DFT results

Gd1 Pb1 Pt1 (space group P-62m) | r2SCAN meta-GGA | bulk modulus K: 104 GPa
Ag1 Lu1 S2 (space group P21/c) | r2SCAN meta-GGA | bulk modulus K: 58 GPa
Mn1 Pd2 Zn1 (space group I4/mmm) | r2SCAN meta-GGA | bulk modulus K: 151 GPa
Pd3CuSn8 (space group Pm-3m) | r2SCAN meta-GGA | bulk modulus K: 85 GPa
WMnCo2 (space group Fm-3m) | r2SCAN meta-GGA | bulk modulus K: 228 GPa
Ba2 Ce1 O4 (space group Imma) | r2SCAN meta-GGA | bulk modulus K: 75 GPa
Cu4 Ru3 Sc4 Zn7 (space group P4/mmm) | r2SCAN meta-GGA | bulk modulus K: 121 GPa
RbK2TbV2O8 (space group P-3m1) | r2SCAN+rVV10 | bulk modulus K: 54 GPa
Hg1 K2 Se4 Sn1 (space group I-42m) | r2SCAN+rVV10 | bulk modulus K: 26 GPa
B4 Ce1 Co4 (space group P42/nmc) | r2SCAN meta-GGA | bulk modulus K: 232 GPa
As2 Eu1 Pd2 (space group I4/mmm) | r2SCAN meta-GGA | bulk modulus K: 98 GPa
H6 La1 Th2 (space group I4/mmm) | r2SCAN+rVV10 | bulk modulus K: 87 GPa
Rh3 Zn5 (space group Pnma) | r2SCAN+rVV10 | bulk modulus K: 177 GPa
B1 C2 Re5 (space group P3m1) | r2SCAN meta-GGA | bulk modulus K: 410 GPa
Be1 Re3 Si2 Ta3 (space group P-62m) | r2SCAN meta-GGA | bulk modulus K: 278 GPa
B2 Ce1 Os2 (space group Fddd), spin polarisation off | r2SCAN meta-GGA | bulk modulus K: 211 GPa
C14 Laves phase ThMn2 | r2SCAN meta-GGA | bulk modulus K: 61 GPa
Hf2 In8 Rh1 (space group P4/mmm) | r2SCAN meta-GGA | bulk modulus K: 89 GPa
K2 Se5 Tl8 (space group I422) | r2SCAN+rVV10 | bulk modulus K: 21 GPa
HfGeTe (space group P4/nmm) | r2SCAN meta-GGA | bulk modulus K: 40 GPa
Li1 Na1 Te1 (space group P63/mmc) | r2SCAN meta-GGA | bulk modulus K: 23 GPa
Ba1 Be4 O5 (space group C2/m) | r2SCAN meta-GGA | bulk modulus K: 141 GPa
B1 Nb1 Rh1 (space group P-62m) | r2SCAN meta-GGA | bulk modulus K: 281 GPa
LiBeSb (space group P63mc) | r2SCAN meta-GGA | bulk modulus K: 58 GPa
Ac1 Na1 S2 (space group I41/amd) | r2SCAN+rVV10 | bulk modulus K: 44 GPa
Ir7 V2 (space group Cmmm) | DFT (PBE) | bulk modulus K: 322 GPa
Ba1 Cl4 Cs2 (space group I-42d) | r2SCAN+rVV10 | bulk modulus K: 25 GPa
Mo2 Rb1 S3 W1 (space group Pm) | r2SCAN+rVV10 | bulk modulus K: 42 GPa
Mo5Ni4As4 (space group I4/m), no spin | DFT (PBE) | bulk modulus K: 202 GPa
Be2 Ca1 N2 (space group I4/mcm) | r2SCAN+rVV10 | bulk modulus K: 123 GPa
Ce1 Os2 Si2 (space group I4/mmm), spin polarisation off | r2SCAN meta-GGA | bulk modulus K: 171 GPa
ThCr2Si2-type PrCo2Si2 | DFT (PBE) | bulk modulus K: 130 GPa